Computed values

crystal; symmetry; case; experimental value; method; remark; result
CrGeN2; P63/mmc; -; -; HSE06 hybrid DFT; -; formation energy 0.40 eV/atom
SnMg4SiO8; I-4; -; -; r²SCAN+D3(BJ)-ATM; without LO-TO splitting; highest zone-center phonon 877 cm-1
GaAgBaGe2; I-4m2; -; -; HSE06 hybrid DFT; -; theoretical band gap 0.00 eV
CdZn5S4Se2; P3m1; -; -; MACE-MPA-0+D3(BJ) (machine-learned potential); -; volume 21.4 Å³/atom
KNa2Sb; Fm-3m; -; band gap = 1.0 eV (cubic, p-type photocathode); GW (G0W0@PBE); -; theoretical smallest direct gap 1.534 eV
AlSc3N4; Pm-3m; external pressure of 20 GPa; -; WC; doubtful: the gap is so narrow that the bands may be crossed or inverted; theoretical band gap 0.13 eV
TaPd2Ni; P4/mmm; -3.6% biaxial strain in the (001) plane; -; DFT-LDA; -; volume 13.3 Å³/atom
Mg4Si3GeN8; P1; -1.2% [010] uniaxial strain; -; HSE06 hybrid DFT; -; theoretical band gap 5.22 eV